{"compound": "B1 cadmium selenide", "system": "Fe_Cd, site fraction 1/16", "method": "OFR2", "average DOS within approximately ±0.4 eV of the Fermi level [states/eV per atom]": 0.206, "spin polarisation near the Fermi level [%]": -59.55, "net spin magnetic moment per cell [Bohr magnetons]": 4.714, "largest atomic spin magnetic moment [Bohr magnetons]": 3.561}
{"compound": "rock-salt titanium nitride", "space_group": "Fm-3m, no. 225", "system": "La_Ti, site fraction 1/27", "method": "r²SCAN", "remark": "doubtful", "ΔE_sub [eV]": 4.6}
{"compound": "trigonal BeBaAsH", "space_group": "P3m1, no. 156", "method": "HSE", "single-crystal elastic constant C44 [GPa]": 49.09, "isotropic Poisson ratio (VRH)": 0.194, "polycrystalline longitudinal sound velocity [km/s]": 4.796, "polycrystalline transverse sound velocity [km/s]": 2.955, "Debye temperature from elastic wave velocities [K]": 368.7}
{"compound": "monoclinic AlCsTe3", "space_group": "P21/c, no. 14", "system": "Ar_i[0], 40-atom simulation cell", "method": "GGA-PBEsol", "maximum host-atom displacement Δr_max [Å]": 1.008}